Computed values

We ran DD-PBE0 on HSE06 geometries on a barium atom occupying a hafnium lattice site paired with a copper interstitial defect (Ba_Hf–Cuᵢ) in monoclinic HfO₂ (charge +1, spin 1, about C1 symmetry, nucleus: Ba with 8 O at 2.38 to 3.25 Å, part of the defect, 3.16 Å from the atom with the most spin) (remark: the isotropic part lacks core polarization) and found that its isotropic ¹³⁷Ba hyperfine coupling a is 44.1 MHz and its axial ¹³⁷Ba hyperfine coupling b (A∥ = a + 2b) is 14.7 MHz.